First-principles data

## bare (110) surface of rutile SnO$_2$, O atom (in C2H3O2; bonded to C, and to Sn of the surface; one of 2 alike) of reacted acetic acid (split into C2H3O2 (on Sn) and H (on O)), θ = 0.78 nm⁻²
r²SCAN+rVV10 results
remark: other products may be lower
bond length O-C: 1.27 Å
bond length O-Sn (to the surface): 2.12 Å
height above the adsorbate-free surface's top heavy atom: 0.6 Å

## HF-assisted peracetic acid oxidation of the Si–H bond in Si(SiH$_3$)$_2$(OH)-H in water (Si cluster model), 3 extra explicit H2O, preassociated etchant at 1 mol/L, multistep oxidation
B3LYP-D4/C-PCM results
remark: this method missed its lab check
Gibbs energy rise at 25 °C (between the two points that set ωB97M-V's barrier): 84.5 kJ/mol

## Si$_{0.5}$Ge$_{0.5}$(100) with Si–OH and Ge–H on every dimer, alternating sides along the dimer row, F atom (bonded to Si of the surface; F-surface Si 1.65 Å) of reacted SF6 (split into F4S (with no bond to the surface) and 2 × F (on Si)), θ = 0.82 nm⁻²
HSE06 ΔSCF on r²SCAN+rVV10 geometries results
remark: its lab check passed, but had no case like this; one random arrangement of the alloy; other products may be lower
core-level F 1s binding energy (from the vacuum level of the adsorbate-free surface, calibrated to one measured line): 690.10 eV

## sapphire (Al$_2$O$_3$), substitutional hafnium on the aluminum site complexed with hydrogen in an interstitial position (Hf$_{\mathrm{Al}}$–H$_{\mathrm{i}}$), defect charge of -2
DFT (r2SCAN) results
remark: the vacancy's electrons may be shared out unevenly
Bader charge of O (one atom 1.2 Å from the defect's centre): -1.58 e
Bader charge of Al (one atom 1.8 Å from the defect's centre): 2.48 e
Bader charge of Al (one atom 2.2 Å from the defect's centre): 2.48 e
Bader charge of O (one atom 2.3 Å from the defect's centre): -1.62 e
Bader charge of Al (one atom 2.3 Å from the defect's centre): 2.06 e
Bader charge of O (mean over 2 atoms 2.6 Å from the defect's centre): -1.58 e

## V_In with added H near the a-HfO$_2$/a-In$_2$O$_3$ interface, 0.8 Å from interface 1 on the amorphous In$_2$O$_3$ side
DFT (r2SCAN) results
remark: one site in one model; this method missed its lab check
O-H bond length (charge state +2): 0.972 Å
harmonic O-H stretch wavenumber (charge state +2): 3653 cm-1
anharmonic O-H stretch wavenumber (charge state +2): 3465 cm-1
harmonic O-D stretch wavenumber (charge state +2): 2659 cm-1
anharmonic O-D stretch wavenumber (charge state +2): 2559 cm-1

## SiF$_3$-N(SiH$_3$)$_2$ + H$_3$O⁺ acid hydrolysis reaction in water (Si–N cleavage, silicon nitride cluster model), explicit solvation by 2 further H2O, 1 mol dm⁻³ etchant, by an associative mechanism
ωB97M-V/SMD//B3LYP-D4 results
remark: this method missed its lab check; ωB97M-V's Si-N barriers are far below those from measured etch rates
Gibbs energy barrier at 25 °C (largest rise from the reactants or any minimum reached first): 74.1 kJ/mol
log10 of the Eyring rate per bond in s⁻¹ (25 °C, 1 mol/L of etchant): -0.2
log10 of the second-order Eyring rate constant per bond in L mol⁻¹ s⁻¹ (25 °C, dilute limit): -0.2

## Mg-doped polar orthorhombic Hf$_{0.5}$Zr$_{0.5}$O$_2$ (Pca2₁) with Mg on 3.12% of cation sites and charge-compensating vacancies on 1.56% of O sites, +3% biaxial strain relative to the polar phase's (001) plane, lowest-energy orientation for this phase, one Zr$_{16}$Hf$_{15}$MgO$_{63}$ SQS cell
r²SCAN+rVV10 results
remark: not checked against measurements
energy relative to the polar Pca21 film: -24.5 meV per formula unit

## a-GaZnO (Ga:Zn = 5:1), O atom (of a hydroxyl; neighbours Ga at 1.87 Å (which has 4 O), Zn at 2.01 Å (4 O), Zn at 2.19 Å (5 O); H at 1.027 Å; 1.03 Å from the defect) at interstitial H (charge -1; as a hydroxyl; nearest metals Ga at 2.4 Å, Zn at 2.5 Å, Zn at 2.5 Å, Ga at 2.6 Å and Ga at 2.7 Å)
HSE06 ΔSCF on r²SCAN geometries results
remark: a learned potential made the glass; metals trap two of the electrons; includes a lasting rearrangement of the glass; without the cell's charged background, about 0.2 eV higher per unit of positive charge
core-level O 1s binding-energy shift (relative to its element's mean in the defect-free film): 1.02 eV

## monoclinic HfO$_2$ [P2$_1$/c], substitutional lutetium on the hafnium site complexed with substitutional scandium on the hafnium site (Lu$_{\mathrm{Hf}}$–Sc$_{\mathrm{Hf}}$), charge -1, spin 1/2, about C1 symmetry, nucleus: O with 3 Hf at 2.04 to 2.19 Å, 2.71 Å from the atom with the most spin
r²SCAN on HSE06 geometries results
remark: this charge is never the stable one
net spin on the atom (in its Voronoi cell): 0.064 electrons

## the gas-phase oxidative addition Rh(acac)(CO) + H2S → RhH(acac)(SH)(CO), acac: acetylacetonate
ωB97M-V//ωB97X-D3(BJ) results
remark: this method missed its lab check on transition metals' reaction enthalpies
reaction enthalpy at 298 K: -108.8 kJ/mol
Gibbs energy of reaction at 100 °C and 1 bar: -51.1 kJ/mol
Gibbs energy of reaction at 200 °C and 1 bar: -35.6 kJ/mol
Gibbs energy of reaction at 300 °C and 1 bar: -20.3 kJ/mol
Gibbs energy of reaction at 400 °C and 1 bar: -5.1 kJ/mol

## a-InZnO (In:Zn = 5:1), O atom (neighbours In at 2.09 Å (which has 5 O), In at 2.11 Å (5 O), In at 2.35 Å (6 O), In at 2.39 Å (6 O)), quenched sample no. 2, free of defects, convolved with a 1 eV broadening function, energies calibrated on the observed peak of ZnO
LAK with a full core hole on r²SCAN geometries results
remark: not checked against measurements; a learned potential made the glass
peak cross-section of the O K-edge absorption (1st of 2 peaks): 1.23 Mb
peak cross-section of the O K-edge absorption (2nd of 2 peaks): 0.89 Mb

## adsorbed AlH on Al-terminated Ni$_2$Al$_3$(10$\bar{1}$1)
optB88-vdW//rev-vdW-DF2 results
remark: the same calculation in rev-vdW-DF2 missed its lab check
formation energy (against Al(s) and H2(g)): -0.41 eV

## 2-atom Re nucleus on a Pt(111) substrate, unreacted with the surface
RPBE results
remark: the same calculation in r2SCAN+rVV10 missed its lab check
energy of the heaped or upright form less the flat-lying form: 1.91 eV

## perovskite (SrTiO$_3$)_8 containing 2 Sr-site Na and 2 Ti-site Ta, one SQS supercell relaxed to zero stress, Cm symmetry
DFT (LDA) results
remark: not checked against measurements
computed band gap: 2.1 eV

## ruthenium (0001) bearing a complete H adlayer in the fcc positions, C atom (in a molecule with no bond to the surface; bonded to 3 H and C) of intact adsorbed HexSH, θ = 0.99 nm⁻²
PBEsol ΔSCF on r²SCAN+rVV10 geometries results
remark: its lab check passed, but had no case like this; the hole is probably overscreened in this small cell
core-level C 1s binding energy (from the Fermi level, calibrated to one measured line): 284.17 eV

## gaseous ZrMeF3, name: trifluoro(methyl)zirconium
binary-encounter-Bethe (BEB) theory on G0W0 levels//ωB97X-D3(BJ) results
remark: not checked against measurements
peak total electron-impact ionization cross section: 10.5 Å²
electron energy at the peak of the ionization cross section: 96 eV

## reaction Mo(PhMe)2(g) + chd(g) → Mo(s) + cyclo[CH2CH2CH2CH2CHCH](g) + 7/3 C6H6(g), chd: 1,3-cyclohexadiene
rev-vdW-DF2 results
remark: this method missed its lab check, putting depositions too far uphill
electronic reaction energy: -1.60 eV
reaction free energy with each gas at 1 bar (200 °C): -2.45 eV
reaction free energy with each gas at 1 bar (300 °C): -2.62 eV
reaction free energy with each gas at 1 bar (400 °C): -2.79 eV

## HfSi2 [Cmcm], free-standing 0.82 nm diameter [001] nanowire, 12 atoms per repeat, as Hf4Si8
DFT (r2SCAN) results
remark: magnetic here, unlike the bulk, perhaps spuriously; functionals differ widely on its moments; another spin state competes
largest atomic magnetic moment: 0.37 μB
lowest atomic magnetic moment (negative if opposed to the largest): -0.06 μB
net sum of the atomic magnetic moments (per 12-atom cell): 0.23 μB

## interstitial O near the interface of HfO2 on Ge(001), 5.9 Å into the amorphous HfO2 from interface 1, the upper (001) face of Ge against HfO2, bonded to 3 Hf + 1 O at charge 0, bonded to 3 Hf at charge -2
hybrid DFT (HSE06) results
remark: one site in one model; the defect moves or rebonds away from this site; its depth differs with its charge
net spin moment (charge state -2): 0.00 μB
length of the O atom's shortest bond, to Hf (charge state -2): 1.953 Å
intrinsic atomic orbital (IAO) charge of the O atom (charge state -2): -0.73 e

## a-GaZnO (Ga:Zn = 1:5), O atom (bonded to 1 Ga and 3 Zn; 2.86 Å from the defect) at an O vacancy holding one H (charge +1; as H on metal; the missing O was bonded to 4 Zn; nearest metals Zn at 1.9 Å, Zn at 2.0 Å, Zn at 2.0 Å, Zn at 2.4 Å and Zn at 3.1 Å)
DFT (r2SCAN) results
remark: such values missed their lab check; a learned potential made the glass
quadrupole coupling C_Q of ¹⁷O: 3.30 MHz
field-gradient asymmetry η: 0.44

## CH$_3$NH$_2$ on the Al-terminated (110) surface of D0₂₃ ZrAl$_3$
rev-vdW-DF2 results
remark: this method missed its lab check
adsorption energy (negative if bound): -1.14 eV
formation energy (against CH4(g), NH3(g) and H2(g)): -0.10 eV

## reaction Al(CH3CH(CH2)CH3)3I* + Cu* → Al(CH3CH(CH2)CH3)2I* + Cu(CH3CH(CH2)CH3)* on Al/Cu-terminated η2-CuAl(001) (axes b < c < a)
optB88-vdW//rev-vdW-DF2 results
remark: this method puts whole depositions too far uphill
reaction energy (each species adsorbed separately): -0.74 eV

## reaction H2* + Cl* → HCl* + H* on Si-terminated C54-TiSi2(111) precovered with 10.3 Cl per nm², 1.36 nm² surface supercell
RPBE//rev-vdW-DF2 results
remark: not checked against measurements; the surface itself rearranges; the layer rearranges into a lower form than its reference; an adsorbed state may be short-lived; the layer has a lower arrangement that the search missed; may include a further rebuilding of the surface
reaction energy (each species adsorbed separately): -0.13 eV

## w-AlN, substitutional calcium on the aluminum site complexed with substitutional magnesium on the aluminum site (Ca$_{\mathrm{Al}}$–Mg$_{\mathrm{Al}}$), charge 0, spin 1, about Cs symmetry, nucleus: Al with 4 N at 1.86 to 1.94 Å, 1.94 Å from the atom with the most spin
hybrid DFT (HSE06) results
remark: the ground state is unsure; the isotropic part lacks core polarization
principal ²⁷Al hyperfine value (smallest in size): -9.81 MHz
principal ²⁷Al hyperfine value (middle in size): -11.1 MHz
principal ²⁷Al hyperfine value (largest in size): -11.4 MHz